Computed values

an O vacancy with 2 N in place of 2 O beside it near the interface of monoclinic HfO2(001) on amorphous SiO2, 0.2 Å into the monoclinic HfO2 from interface 1 | HISS (remark: one site in one model; involves a charge at which two N have bonded as N2 or its anion; the defect moves or rebonds away from this site; includes a wider rearrangement of the stack; the same calculation in HSE06 missed its lab check) | height of the +2/0 charge-state transition level above the valence band maximum of monoclinic HfO2 3.30 eV